Simulation summary

Compound	Space group	Case	Method	Biaxial modulus (at small strain) [GPa]
germanium (Ge)	Fd-3m, cubic	under equibiaxial tensile strain in the (111) plane, relaxed along the normal	r2SCAN	177
tantalum nitride (TaN)	P-6m2, hexagonal	WC prototype, isotropic in-plane tensile strain in (0001), out-of-plane dimension relaxed	r2SCAN	841
Ta	Im-3m	in biaxial tension in (110), equal strains in the plane, free along its normal	r2SCAN	282
lithium niobate (LiNbO$_3$)	R3c, rhombohedral	LiNbO$_3$ prototype, isotropic in-plane tensile strain in (0001), out-of-plane dimension relaxed	r2SCAN	230